DFT results

[DFT (r2SCAN)] Ba3Nb6Si4O26 [P-62m]: magnetic moment = 0.0 μB per atom
[OFR2] Ru₂TiAl [#51]: magnetic moment = 0.0 μB per atom
[DFT (r2SCAN)] NaMg₂Zr₂N [#164]: magnetic moment = 0.0 μB per atom
[r2SCAN+rVV10] B₂₄SbAs₂₃ [#157]: magnetic moment = 0.0 μB per atom
[r2SCAN+rVV10] SrCaBe₂O₄ [#82]: magnetic moment = 0.0 μB per atom
[DFT (r2SCAN)] Y₂GeWO₈ [#119]: magnetic moment = 0.0 μB per atom
[r2SCAN+U] Cu₂NiMn₃O₈ [#212]: magnetic moment = 0.5 μB per atom [experiment: CuNi0.5Mn1.5O4 (alloy, spinel): saturation moment per atom = 0.45 μB (4.2 K)]
[r2SCAN+rVV10] LiAgZnSnTe₄ [#82]: magnetic moment = 0.0 μB per atom